First-principles data

Compound, Symmetry, Theory, Result
Rh2SnSi, Pmmn, r2SCAN meta-GGA, L* value 76; CIE 1976 a* coordinate -2; color parameter b* 5; CIELAB chroma 5
CrRh2Pt, I-4m2, r2SCAN meta-GGA, Cr 3d partial density of states at the Fermi level per eV per Cr atom 1.06; Rh 4d partial density of states at the Fermi level per eV per Rh atom 1.45; Pt 5d partial density of states at the Fermi level per eV per Pt atom 0.75
Co3ZrSi2, P6/mmm, r2SCAN meta-GGA, unscreened Drude plasma frequency ħω_p 4.71 eV; minimum unscreened plasma energy over polarizations 2.88 eV; ħω of the lowest plasmon 9.62 eV; solar absorptance α_s (opaque) 43 %; light transmittance τ_v of a 10 nm layer 24 %; width of the energy range where the principal components of Re ε differ in sign 0.21 eV
Ba2AuZrS5, Cmc21, r²SCAN+rVV10, formation energy -1.70 eV/atom
ordered Cs0.5K1.5Te, Pmc21, r²SCAN+rVV10, volume per atom 42.5 Å³ per atom
MoY2CaO6, P1, r²SCAN+U, modulus of rigidity (G) 59.7 GPa; tensile modulus 157 GPa; negative ratio of transverse to axial strain 0.31; ρ 4.97 g/cc; bulk modulus 135 GPa; A_U 0.24
RhMgPr, Pnma, r2SCAN meta-GGA, R at λ = 450 nm 57 %; R at λ = 550 nm 57 %; R at λ = 633 nm 54 %; R at λ = 650 nm 53 %
Ga2Rh3Sr, P6/mmm, r2SCAN meta-GGA, V_zz(Ga) -8.83 ×10²¹ V/m²; gallium electric field gradient (EFG) asymmetry parameter 0.00; magnitude of C_Q(Ga) 36.5 MHz; highest pure quadrupole resonance frequency of gallium 18.3 MHz
VNi3Te2Se2, Cmm2, r2SCAN meta-GGA, free-carrier plasma frequency 1.94 eV; √⟨v_F²⟩ 2.47 ×10⁵ m/s; ρλ 35.6 ×10⁻¹⁶ Ω m²; plasma frequency along the direction where it is lowest 1.89 eV; maximum plasma energy ħω_p 2.04 eV; resistivity scaling figure of merit ρλ for the best axis 34.0 ×10⁻¹⁶ Ω m²
RhCoHfSc, F-43m, r2SCAN meta-GGA, Rh 4d PDOS per atom integrated over occupied states 8.3; DOS-weighted average of E − E_F over occupied Rh 4d states -3.31 eV
ordered Cd0.5Zn0.5O, Pna21, r2SCAN meta-GGA, energy above the convex hull 41 meV per atom; cohesion energy 3.46 eV/atom; ρ 6.29 g/cc
YTlNa2F8, Pmmm, r²SCAN + SOC, valence-band spin-splitting energy 0.00 meV; α (VB spin splitting) 0.00 eV Å; magnitude of the conduction-band spin splitting 0.00 meV; spin-splitting parameter α of the conduction band 0.00 eV Å
GaPd4Sc5, P4/mmm, r2SCAN meta-GGA, elastic stiffness C11 157 GPa; elastic stiffness C12 91.7 GPa; elastic stiffness C13 90.6 GPa; elastic stiffness C33 155 GPa; elastic stiffness C44 48.3 GPa; elastic stiffness C66 49.7 GPa
Mg2MoO7Se, P21, r2SCAN meta-GGA, VB1–VB2 splitting 0.05 eV
ZnCaSrSbAs, Cmc21, r²SCAN+rVV10, volume per atom 27.3 Å³ per atom
MoNbTe4, Pm, r²SCAN+rVV10, "resistivity × MFP, worst axis 401 ×10⁻¹⁶ Ω m²"